First-principles data

PtAg₈ (space group I4/mmm, no. 139) by r2SCAN → enthalpy of formation -0.01 eV per atom
HfTi2O6 (space group C2/m) by r2SCAN+U → enthalpy of formation -3.44 eV per atom
SnSbSe (space group C2/m, no. 12) by r2SCAN+rVV10 → shear modulus 12 GPa, elastic modulus (E) 32 GPa
Cd5Te4Se (space group R3m) by r2SCAN+rVV10 → B0 44 GPa